Calculated properties

crystal	space group	functional	E$_f$ [eV/atom]
Ta$_{44}$YB$_{90}$	#12	DFT (r2SCAN)	-0.68